Computed values

At the DFT (PBE) level, lithium carbonate in C2/m (remark: doubtful: it includes the strain energy of another functional's geometry) shows a formation energy of -1.80 eV atom⁻¹. When Li2CO3 (C2/c) is measured, the formation enthalpy is -1215.9 kJ/mol (298 K).

According to DFT (PBEsol), AlBN2 (010) in Pmc2_1 (film thickness 15.0 Å) has a CBM depth below vacuum of 3.25 eV.

According to DFT-LDA, HfMoCN in P3m1 has a mean density of states in a window of roughly ±0.2 eV centred on E_F of 0.350 states/eV per atom and a mean Fermi velocity ⟨v_F⟩ of 3.622 10⁵ m/s.

At the r2SCAN meta-GGA level, BaCu2As2 in I4/mmm shows a mean density of states in a window of roughly ±0.2 eV centred on E_F of 0.458 states/eV per atom.

At the rev-vdW-DF2 level, the (11-20) surface of Li2Mg4CoAu in R-3m (11.3 Å film) (remark: doubtful: it includes the strain energy of another functional's geometry) shows a surface energy γ of 1.03 J/m².

At the LAK level, a sheet of WMoO6 in Pmc2_1 (1-layer-thick film) (remark: doubtful) shows a CBM depth below vacuum of 7.56 eV.

At the DFT (PBE) level, a neutral Al-on-Zr antisite (Al_Zr) in C14 zirconium dialuminide (aluminum-rich, 36 atoms/cell) shows an energy of formation of 0.45 eV.

According to DFT (PBE), L12 Pd3Sn (111) in Pm-3m (film thickness 11.7 Å) has a nearest-neighbor distance averaged over all atoms of 2.826 angstrom, a distance between the top and bottom atomic planes of the slab of 9.323 angstrom and a smallest interatomic separation of 2.809 angstrom.

According to DFT (PBEsol), chromium tantalate in I4_1md has a maximum atom-resolved spin moment of 2.321 μ_B.

According to HSE06@PBE, SrCaPb2O6 in I-42m has a calculated E_g of 0.87 eV.

At the r2SCAN meta-GGA level, Ti2Cu (001) in I4/mmm (film thickness 21.2 Å) shows a mean density of states in a window of roughly ±0.2 eV centred on E_F of 1.050 states/eV per atom.

At the HSE06@PBE level, the (11-20) surface of InAlN2 in R3m (8.3 Å film) shows an E_vac − E_VBM of 5.93 eV.